First-principles data

- cubic Fe2Ta (space group Fd-3m, #227): PBE (remark: doubtful) volume 13 Å³/atom
- CoPt2Si6 (space group Immm), on the lattice of CoNi2Si6: PBE density of states within about 0.2 eV of the Fermi level 0.140 states/eV per atom
- trigonal MoWSe2Te2 (space group P3m1, #156), P = 1.5 GPa: GLLB-SC electron effective mass 0.43 m_e
- cubic Ni4Lu3YSb4 (space group P-43m, #215), P = 3 GPa: PBEsol volume 19 Å³/atom
- trigonal AlInSb2 (space group P3m1, #156): SevenNet-0 (machine-learned potential) lowest optical phonon at the zone centre (negative if imaginary) 45.00 cm⁻¹
- orthorhombic Al3P2As (space group Pmm2, #25): PBE (remark: without LO-TO splitting) highest zone-center phonon 439 cm-1
- zinc-blende AlAs, (001) in-plane biaxial strain of +0.5%: WC hole mass (harmonic mean over directions) 0.227 m_e, energy relative to the unstrained cell 0.375 meV/atom, mean in-plane stress, positive in tension 0.528 GPa
- orthorhombic AlTi (space group Cmmm, #65), in the unit cell of MoAl: rev-vdW-DF2 (remark: doubtful) mean Fermi velocity 3.508 10⁵ m/s
- tetragonal NiMo (space group P4/mmm, #123), (001) in-plane biaxial strain of +0.8%: r2SCAN lowest optical phonon at the zone centre (negative if imaginary) 181.1 cm⁻¹
- 2H-MoTe2, P = 1.5 GPa: r2SCAN+rVV10 lowest optical phonon at the zone centre (negative if imaginary) 28.76 cm⁻¹
- L12 NbCo3 (space group Pm-3m): SevenNet-0 (machine-learned potential) (remark: without LO-TO splitting) highest zone-center phonon 206 cm-1
- tetragonal SnCdCa2Cl8 (space group P4mm, #99), P = 4.5 GPa: LDA volume 23 Å³/atom